[harmonic transition-state theory on r2SCAN+rVV10//rev-vdW-DF2] the reaction SiBr3I* → SiBr3* + I* on Si-terminated TiSi(210) (axes b < c < a) (remark: the same calculation in rev-vdW-DF2 missed its lab check on barriers; it probably has a faster way to split; DFT didn't follow the whole path): log10(k_1/s⁻¹), forward step, T = 200 °C = 10.3, log10(k_1/s⁻¹), forward step, T = 300 °C = 10.7, log10(k_1/s⁻¹), forward step, T = 400 °C = 11.0, lg(k_rev/s⁻¹) at 300 °C, site-normalised, unit coverages = -5.9, log10 of the reaction probability per gas-surface collision at 300 °C = 0.0
[PBEsol] beta-Si3N4 (space group P63/m), interstitial As, in the lowest form on its migration path (remark: not checked against measurements): lowest of the three principal elastic dipole components, charge -1, Fermi level pinned to the VBM (positive = lattice dilation) = 5.7 eV, P_2 (principal elastic dipole components ordered P_1 ≤ P_2 ≤ P_3, positive = expansive), q = -1, E_F = E_VBM = 8.6 eV, largest principal value of the elastic dipole tensor in charge state -1 with the Fermi level at the VBM (positive for lattice expansion) = 9.4 eV
[CCSD(T)//PBE0-D3(BJ)] gas-phase reaction Ta(nPr)F4 → TaHF4 + propene (remark: not checked against measurements; the saddle lies below the separated products): H_TS − H_reactants at 298 K, single step = 127.8 kJ mol⁻¹
[r2SCAN+rVV10] freestanding (011)-oriented monoclinic HfO2 (P21/c) thin film with a thickness of 8 cation layers, H2O uptake: 2 per 37 Å² per face (remark: not checked against measurements): avg. cation Bader charge, cation layer no. 1 from surface, avg. of both faces = 2.66 e, avg. cation Bader charge, cation layer no. 2 from surface, avg. of both faces = 2.66 e, avg. cation Bader charge, cation layer no. 3 from surface, avg. of both faces = 2.65 e, avg. cation Bader charge, cation layer no. 4 from surface, avg. of both faces = 2.65 e
[HSE06 (partly with r2SCAN force constants) + T-matrix and Boltzmann transport] cubic BAs (space group F-43m), interstitial C, charge +1, 1 unpaired electron, no free-carrier scattering (remark: the same calculation in r2SCAN missed its lab check on dopants that give free carriers; leaves out scattering by the defect's spin or reorientation; from a small supercell, whose images affect the defect strongly): defect concentration n_d that lowers κ_L by 10% at 300 K = 5.5e+17 cm⁻³, defect concentration n_d that lowers κ_L by 50% at 300 K = 5.8e+18 cm⁻³
[r2SCAN+rVV10 on r2SCAN geometries] Al (space group Fm-3m), cleavage through a sheet of Rh on Al sites in the (111) plane, 3.63 Rh per nm² or 1 per 4 primitive cells of the plane, neutral cell, cut between atomic planes 2.30 Å apart (remark: not checked against measurements): relaxed cleavage energy (sum over both faces) = 2.28 J/m^2
[r2SCAN] non-crystalline InGaZnO4 formed by cooling at 3 kelvin per picosecond, Ga atom (bonded to 4 O; 2.39 Å from the defect) at interstitial H (charge -1; as H on metal; nearest metals Ga at 1.7 Å, Zn at 1.9 Å, Ga at 2.4 Å, Ga at 2.6 Å and Ga at 3.2 Å) (remark: such values missed their lab check; a learned potential made the glass; usually not the lowest form at this charge): gallium-71 quadrupolar coupling C_Q = 30.7 MHz, asymmetry parameter of the nuclear quadrupole interaction = 0.43
[one-shot HSE06 on r2SCAN+rVV10 orbitals and geometries] freestanding (001)-oriented monoclinic Hf0.5Zr0.5O2 (P21/c) thin film with a thickness of 2 cation layers, Hf and Zr ordered on alternating planes, unpassivated (remark: not checked against measurements; it may have no barrier to the lower form; only metastable; the k-mesh can miss a band edge): depth of the valence band maximum below the higher of the two surface vacuum levels = 7.98 eV, ionization potential (IP) at the face with the lower vacuum level = 7.89 eV, electron affinity (EA) at the higher-vacuum-level face = 2.98 eV, EA (lower-vacuum-level face) = 2.89 eV, computed bandgap (counting any surface states) = 5.00 eV
[r2SCAN] diamond cubic Si (space group Fd-3m), C on Si's site next to interstitial H, charge +1, C3v symmetry, local vibrational mode: the 2nd highest of 4, a bend or wag of H across its bond to C, 2-fold degenerate: mode kinetic energy fraction on the defect H = 0.85, mode kinetic energy fraction on the defect C = 0.12
[CCSD(T)//ωB97X-D3(BJ)] gaseous Ta(SH)2, name: bis(sulfanyl)tantalum (remark: not checked against measurements; a ground state's spin is unsure): vertical IP = 7.51 eV, adiabatic IP (cation undergoes rearrangement) = 6.08 eV, VEA = 1.22 eV, adiabatic EA = 1.37 eV, VDE of the anion = 1.64 eV
[r2SCAN-D4/SMD//B3LYP-D4 with 12 explicit outer waters] the aqueous equilibrium [Ga(C3H4N2)(H2O)5]³⁺ + C3H4N2 ⇌ [Ga(C3H4N2)2(H2O)4]³⁺ + H2O, ligand, in any protonation state: imidazole (remark: the same calculation in ωB97M-V/SMD missed its lab check; the method's mean absolute error on like measurements is 1.9 log units): log10 of the complex formation constant at 25 °C = 3.2
[r2SCAN] O vacancy with 2 added H near the a-SiO2/a-InGaZnO4 interface (model 2), in the amorphous InGaZnO4, 1.3 Å away from interface 2 (remark: one site in one model; the glass itself may hold the carrier; the passivant doesn't stay bonded at the defect; an unsure charge correction; the same calculation in HSE06 missed its lab check): E(+4/+2) − E_V, with E_V of amorphous InGaZnO4 = 1.42 eV